r2SCAN gives interstitial-type O defect near the boundary of a SiO$_{2}$ layer on Si$_{3}$N$_{4}$ (site in a-Si$_{3}$N$_{4}$ at 0.5 Å from interface no. 1, coordinated by 2 Si in the +1 state and by 2 Si in the -2 state) (remark: one site in one model; one charge is only metastable; the glass itself may hold the carrier; the same calculation in HSE06 missed its lab check) an E$_{t}$ − E$_{v}$ (+1/0), a-Si$_{3}$N$_{4}$ of -0.26 eV.